First-principles data

At the HSE06 level, a nitrogen vacancy in trigonal Sr₃P₆O₆N₈ [P3̄, trigonal] (on the 6g position, fractional coordinates 0.03, 0.33, 0.39) (remark: further charges may be stable) shows an E(-1/+1) - E_VBM of 3.14 eV, an E_CBM - E(-1/+1) of 2.87 eV, an E(-2/-1) - E_VBM of 4.53 eV, an E_CBM - E(-2/-1) of 1.48 eV, an E(-3/-2) - E_VBM of 4.96 eV and an E_CBM - E(-3/-2) of 1.05 eV.
At the HSE06 level, Cl on O's site next to Ta on Zr's site in monoclinic ZrO2 [P21/c] shows an E(-2/0) - E_VBM of 5.02 eV and an E_CBM - E(-2/0) of 0.19 eV.
At the HSE06 level, a silicon-for-phosphorus substitution in orthorhombic NaP [P2₁2₁2₁, orthorhombic] (4a (0.15, 0.18, 0.12)) shows an E(0/+1) - E_VBM of 0.25 eV, a donor ionization energy (0/+1) of 1.30 eV, an acceptor ionization energy (-1/0) of 0.64 eV and an E_CBM - E(-1/0) of 0.91 eV.
At the r2SCAN+rVV10 with HSE06 band edges level, a lead-for-bismuth substitution in rhombohedral BiSbTe₃ [R3m, rhombohedral] shows an acceptor ionization energy (-1/0) of 0.00 eV and an E_CBM - E(-1/0) of 0.64 eV.
At the HSE06 level, a calcium vacancy in monoclinic Ca₅(BO₃)₃F [Cm, monoclinic] (Wyckoff site 4b, x = 0.11, y = 0.38, z = 0.29) shows an E(+1/+2) - E_VBM of 0.07 eV, an E_CBM - E(+1/+2) of 5.97 eV, an E(-2/+1) - E_VBM of 1.19 eV and an E_CBM - E(-2/+1) of 4.85 eV.
According to r2SCAN with HSE06 band edges, N on Al's site in GaAlN2 [P3m1] has an E(+1/+2) - E_VBM of 0.84 eV, an E_CBM - E(+1/+2) of 3.37 eV, an E(0/+1) - E_VBM of 1.93 eV, a donor ionization energy (0/+1) of 2.28 eV, an acceptor ionization energy (-1/0) of 2.46 eV and an E_CBM - E(-1/0) of 1.75 eV.
At the r2SCAN with HSE06 band edges level, a fluorine-for-nitrogen substitution in sinoite (Si₂ON₂) shows an E(0/+2) - E_VBM of 2.68 eV, an E_CBM - E(0/+2) of 3.93 eV, an acceptor ionization energy (-1/0) of 4.43 eV, an E_CBM - E(-1/0) of 2.18 eV, an E(-2/-1) - E_VBM of 4.75 eV and an E_CBM - E(-2/-1) of 1.86 eV.
According to r2SCAN+rVV10 with HSE06 band edges, an indium vacancy in orthorhombic InAsSe₃ [Cmc2₁, orthorhombic] (remark: further charges may be stable) has an E(+1/+3) - E_VBM of 0.08 eV, an E_CBM - E(+1/+3) of 1.14 eV, an E(-3/+1) - E_VBM of 0.40 eV and an E_CBM - E(-3/+1) of 0.83 eV.
At the HSE06 level, interstitial Ga in wurtzite GaN [P63mc] shows an E(+2/+3) - E_VBM of 1.97 eV, an E_CBM - E(+2/+3) of 1.23 eV, an E(+1/+2) - E_VBM of 2.02 eV and an E_CBM - E(+1/+2) of 1.17 eV.
According to r2SCAN with HSE06 band edges, a gallium vacancy in rhombohedral In₃GaO₆ [R3̄, rhombohedral] (3a (0, 0, 0)) (remark: further charges may be stable) has an E(+1/+2) - E_VBM of 0.72 eV, an E_CBM - E(+1/+2) of 2.28 eV, an E(0/+1) - E_VBM of 1.47 eV, a donor ionization energy (0/+1) of 1.52 eV, an E(-3/-2) - E_VBM of 2.15 eV and an E_CBM - E(-3/-2) of 0.84 eV.
According to HSE06, antisite tellurium on the mercury sublattice in tetragonal HgCd₃Te₄ [I4̄2m, tetragonal] has an E(+1/+2) - E_VBM of 0.17 eV, an E_CBM - E(+1/+2) of 0.98 eV, an E(0/+1) - E_VBM of 0.38 eV and a donor ionization energy (0/+1) of 0.77 eV.
At the r2SCAN with HSE06 band edges level, antisite selenium on the zinc sublattice in defect chalcopyrite ZnGa₂Se₄ [I4̄, tetragonal] shows an E(-2/-1) - E_VBM of 1.87 eV and an E_CBM - E(-2/-1) of 0.65 eV.
At the HSE06 level, an aluminum-for-germanium substitution in sillenite-type Bi₁₂GeO₂₀ (remark: further charges may be stable) shows an E(-1/+1) - E_VBM of 0.55 eV and an E_CBM - E(-1/+1) of 3.07 eV.
At the r2SCAN with HSE06 band edges level, interstitial yttrium in monoclinic YSc₅N₆ [C2/m, monoclinic] (remark: further charges may be stable) shows an E(+2/+3) - E_VBM of 0.95 eV, an E_CBM - E(+2/+3) of 0.01 eV, an E(+1/+2) - E_VBM of 0.95 eV, an E_CBM - E(+1/+2) of 0.00 eV, an E(0/+1) - E_VBM of 0.95 eV and a donor ionization energy (0/+1) of 0.00 eV.
According to HSE06, Te on Cd's site in CdZn2Te3 [Cc] has an E(+1/+2) - E_VBM of 0.12 eV, an E_CBM - E(+1/+2) of 1.89 eV, an E(0/+1) - E_VBM of 0.49 eV, a donor ionization energy (0/+1) of 1.53 eV, an acceptor ionization energy (-1/0) of 1.49 eV and an E_CBM - E(-1/0) of 0.52 eV.
At the r2SCAN with HSE06 band edges level, a fluorine-for-oxygen substitution in ilmenite ZnSnO₃ shows an E(0/+1) - E_VBM of 3.34 eV and a donor ionization energy (0/+1) of 0.02 eV.